First-principles data

DFT (r2SCAN) run on amorphous InGaZnO₄ (a-InGaZnO₄), O atom (bonded to 2 In and 1 Zn at 1.92 to 2.11 Å), defect-free, melt-quenched sample 1 (remark: such values missed their lab check; a learned potential made the glass) finished: ¹⁷O quadrupolar coupling constant C_Q = 3.34 MHz, EFG asymmetry parameter η = 0.15